With ωB97M-V//r2SCAN+rVV10, we obtain for SiH2(NMe2)2 adsorbed on fluorinated monoclinic HfO2(-111), with 18.3 F per nm² (coverage 0.76 per nm², intact) (remark: not checked against measurements; the surface is metastable, as it has a lower form; a bond of the surface opens) an adsorption energy (negative if bound) of -1.47 eV.

With rev-vdW-DF2, we obtain for atomic I on the Si-terminated C54-TiSi2(111) surface precovered with 15.4 Si atoms/nm² (1.36 nm² cell) (remark: this method missed its lab check on clean surfaces; the surface itself rearranges; the layer rearranges into a lower form than its reference; the layer is metastable) an adsorption energy E_ads (negative = bound) of -2.84 eV and a change in E_ads with respect to the pristine surface (positive = less strongly bound) of -0.38 eV.

Calculations on adsorbed CH3I on alpha-cristobalite SiO2(101), 4.9 single SiOH/nm² (coverage 0.61 per nm², intact) with r2SCAN+rVV10 (remark: this method missed its lab check) yield an adsorption energy (negative if bound) of -0.44 eV.

With r2SCAN+rVV10, we obtain for MeNH2 adsorbed on Si(111), with one H on each top Si atom (coverage 0.87 per nm², intact) (remark: not checked against measurements) an adsorption energy (negative if bound) of -0.22 eV.

Calculations on hexafluorobutadiene adsorbed on hydroxylated bixbyite Y2O3(111), with 3.1 bridging OH per nm² (coverage 0.52 per nm², intact) with r2SCAN+rVV10 (remark: not checked against measurements; at best metastable, as a reacted form is lower in r2SCAN+rVV10) yield an adsorption energy (negative if bound) of -2.20 eV.

Calculations on the SF6/RuAl(110) adsorption system with a bare substrate (coverage 1.00 per nm², intact) with rev-vdW-DF2 (remark: the same calculation in r2SCAN+rVV10 missed its lab check; at best metastable, as a reacted form is lower in r2SCAN+rVV10) yield an adsorption energy (negative if bound) of -0.21 eV.

Calculations on Hf(NMe2)4 adsorbed on bare monoclinic WO3(001) (coverage 0.92 per nm², intact) with rev-vdW-DF2//r2SCAN+rVV10 (remark: not checked against measurements; the gap nearly closes, so it's sensitive to the cell and method) yield an adsorption energy (negative if bound) of -2.00 eV.

Calculations on Mo(NMe2)4 adsorbed on Co(0001), with a full layer of H in fcc hollows (coverage 1.19 per nm², intact) with r2SCAN+rVV10 (remark: not checked against measurements) yield an adsorption energy (negative if bound) of -1.27 eV.

With rev-vdW-DF2//r2SCAN+rVV10, we obtain for adsorbed MoCl5 on a-Si2N2O with coverages of 1.7 nm⁻² NH2, 3.4 nm⁻² OH and 3.4 nm⁻² NH (coverage 0.85 per nm², intact) (remark: not checked against measurements; one small patch, and a learned potential made the glass; the surface is metastable, as it has a lower form; a bond of the surface opens) an adsorption energy (negative if bound) of -1.26 eV.

With ωB97M-V//r2SCAN+rVV10, we obtain for acetic acid adsorbed on a free monolayer of WSe2 (coverage 0.66 per nm², intact) (remark: not checked against measurements) an adsorption energy (negative if bound) of -0.35 eV.

Calculations on MeOH adsorbed on fluorinated β-Ga2O3(010), with 2.9 terminal F and 8.7 bridging F per nm² (coverage 0.73 per nm², intact) with rev-vdW-DF2//r2SCAN+rVV10 (remark: not checked against measurements; the surface is metastable, as it has a lower form) yield an adsorption energy (negative if bound) of -1.61 eV.

With RPBE-D3//r2SCAN+rVV10, we obtain for adsorbed MoCl5 on β-Si3N4(0001) with surface densities of 6.0 nm⁻² OH and 6.0 nm⁻² NH (coverage 0.67 per nm², intact) (remark: not checked against measurements; the surface is metastable, as it has a lower form; a bond of the surface opens) an adsorption energy (negative if bound) of -1.12 eV.

Calculations on adsorbed CH3CH2CH3 on Al/Ir-terminated IrAl(110) with RPBE//rev-vdW-DF2 (remark: the same calculation in rev-vdW-DF2 missed its lab check) yield an adsorption energy E_ads (negative = bound) of 0.21 eV and a formation energy referenced to gas-phase CH4 and H2 of 1.81 eV.

Calculations on benzotriazole adsorbed on bare Ir(111) (coverage 0.98 per nm², intact) with rev-vdW-DF2 (remark: the same calculation in r2SCAN+rVV10 missed its lab check) yield an adsorption energy (negative if bound) of -1.93 eV.

Calculations on adsorbed HBr on Si-terminated NbSi2(10-12) with r2SCAN+rVV10//rev-vdW-DF2 (remark: the same calculation in rev-vdW-DF2 missed its lab check) yield an adsorption energy E_ads (negative = bound) of -0.28 eV.

With r2SCAN+rVV10, we obtain for acetic acid adsorbed on bare β-Mo2N(001) (coverage 0.69 per nm², intact) (remark: this method missed its lab check; the surface is metastable, as it has a lower form) an adsorption energy (negative if bound) of -1.94 eV.

Calculations on SiH4 adsorbed on chlorinated α-Al2O3(0001), with 5.1 terminal Cl and 5.1 bridging OH per nm² (coverage 0.73 per nm², intact) with rev-vdW-DF2//r2SCAN+rVV10 (remark: not checked against measurements) yield an adsorption energy (negative if bound) of -0.16 eV.

With HSE06-D3//r2SCAN+rVV10, we obtain for AlMe2(OiPr) adsorbed on Ge(100)-(2×1), with one H on each dimer atom (coverage 0.78 per nm², intact) (remark: not checked against measurements; counts from the monomer, though the vapour can be largely dimers; at best metastable, as a reacted form is lower in r2SCAN+rVV10) an adsorption energy (negative if bound) of -0.76 eV.

Calculations on H2 adsorbed on the Mo(321) surface precovered with 13.5 × 10^14 H atoms/cm² (1.11 nm² cell) with r2SCAN+rVV10//rev-vdW-DF2 (remark: the same calculation in rev-vdW-DF2 missed its lab check on clean surfaces) yield an adsorption energy E_ads (negative = bound) of -0.31 eV.

Calculations on CH3CH2OH on clean Cu(100) (coverage 0.99 per nm², intact) with vdW-DF2 (remark: the same calculation in r2SCAN+rVV10 missed its lab check) yield an adsorption energy (negative if bound) of -0.44 eV.

With rev-vdW-DF2, we obtain for the cyclo[CH2CH2CH2CHCH] surface species on rhodium (211) (remark: this method missed its lab check) an adsorption energy E_ads (negative = bound) of -1.88 eV and a formation energy referenced to gas-phase CH4 and H2 of 2.93 eV.

Calculations on InMe3 adsorbed on bare anatase TiO2(101) (coverage 0.86 per nm², intact) with ωB97M-V//r2SCAN+rVV10 (remark: not checked against measurements) yield an adsorption energy (negative if bound) of -1.18 eV.

Calculations on atomic oxygen adsorbate on unpassivated Cu2O(111) (coverage 0.81 per nm²) with rev-vdW-DF2//r2SCAN+rVV10 (remark: not checked against measurements; the gap nearly closes, so it's sensitive to the cell and method; the surface is metastable, as it has a lower form; a bond of the surface opens) yield an adsorption energy (negative if bound) of -4.27 eV and an adsorption energy per half O2 molecule consumed, free O2 as reference of -1.19 eV.

Calculations on SiI3N(CH3)2 adspecies on the Si termination of tetragonal MoSi2(112) with r2SCAN+rVV10//rev-vdW-DF2 (remark: the same calculation in rev-vdW-DF2 missed its lab check) yield an adsorption energy E_ads (negative = bound) of -1.21 eV and a formation energy referenced to gas-phase CH4, NH3, SiH4, HI and H2 of -1.74 eV.

Calculations on BuOH adsorbed on bare W(110) (coverage 0.88 per nm², intact) with r2SCAN+rVV10 (remark: this method missed its lab check) yield an adsorption energy (negative if bound) of -1.37 eV.

With rev-vdW-DF2, we obtain for hexafluoroacetylacetone (enol) adsorbed on Ru(0001), with a full layer of H in fcc hollows (coverage 0.99 per nm², intact) (remark: not checked against measurements) an adsorption energy (negative if bound) of -0.52 eV.

With RPBE-D3//r2SCAN+rVV10, we obtain for C2H6 on the fully Si–OH terminated 4H-SiC(0001) surface (coverage 1.02 per nm², intact) (remark: not checked against measurements; an idealized termination) an adsorption energy (negative if bound) of -0.21 eV.

With ωB97M-V//r2SCAN+rVV10, we obtain for (benzene)(1,3-cyclohexadiene)ruthenium adsorbed on diamond(100)-(2×1), with one H on each dimer atom (coverage 0.99 per nm², intact) (remark: not checked against measurements) an adsorption energy (negative if bound) of -0.70 eV.

With HSE06-D3//r2SCAN+rVV10, we obtain for InMe3 adsorbed on fluorinated wurtzite ZnO(10-10), with 11.9 F per nm² (coverage 0.75 per nm², intact) (remark: not checked against measurements; partly dissociated, with a bond stretched by over 18%; the surface is metastable, as it has a lower form; at best metastable, as a reacted form is lower in r2SCAN+rVV10; a bond of the surface opens) an adsorption energy (negative if bound) of -1.23 eV.

Calculations on C2H5SH adsorbed on the clean TiN(100) surface (coverage 0.86 per nm², intact) with vdW-DF2 (remark: the same calculation in r2SCAN+rVV10 missed its lab check) yield an adsorption energy (negative if bound) of -0.64 eV.

Calculations on Ni(EtCp)2 adsorbed on Al/Ni-terminated NiAl(110) with RPBE//rev-vdW-DF2 (remark: the same calculation in rev-vdW-DF2 missed its lab check) yield an adsorption energy E_ads (negative = bound) of 0.18 eV and a formation energy referenced to solid Ni and gas-phase CH4 and H2 of 17.18 eV.

With ωB97M-V//r2SCAN+rVV10, we obtain for N2 on a hydroxylated hexagonal La2O3(0001) slab with 10.0 surface OH per nm² (coverage 0.83 per nm², intact) (remark: not checked against measurements; one of several forms of this termination; the surface is metastable, as it has a lower form) an adsorption energy (negative if bound) of -0.20 eV.